- bcc Li (110) on top of cubic LaSb (100), coincidence cell 2: r2SCAN+rVV10 separation work 1.08 J/m², shortest distance across the interface 2.67 angstrom, junction contact potential -0.632 eV
- tetragonal CsN3 (100)/α-SrTa2O6 (101): r2SCAN+rVV10 with HSE06 band edges hole barrier from CsN3 into SrTa2O6 1.34 eV, electron barrier from SrTa2O6 into CsN3 1.94 eV
- cubic VH2 (110) on top of cubic IrP3 (110): r2SCAN+rVV10 (remark: this method failed a lab check: work of separation) separation work 2.83 J/m²
- 2D heterostructure PtTeS/ZrS2: HSE06 with r2SCAN's spin-orbit shift calculated bandgap of ZrS2 1.98 eV, calculated bandgap of PtTeS 1.23 eV